Computed values

rev-vdW-DF2 predicts that CH2CHCHCH2 adsorbate on the silicon-terminated (112) face of tetragonal-phase MoSi2 (remark: this method missed its lab check on binding energies) has a harmonic free energy of adsorption at 10 Pa (200 °C) of -0.86 eV, a harmonic free energy of adsorption at 10 Pa (300 °C) of -0.57 eV and a harmonic free energy of adsorption at 10 Pa (400 °C) of -0.29 eV.
RPBE//rev-vdW-DF2 gives CH3NCH2/θ-CuAl2(001) (Al-terminated) (remark: the same calculation in rev-vdW-DF2 missed its lab check on binding energies) a harmonic free energy of adsorption at 10 Pa (200 °C) of -0.19 eV, a harmonic free energy of adsorption at 10 Pa (300 °C) of 0.09 eV and a harmonic free energy of adsorption at 10 Pa (400 °C) of 0.36 eV.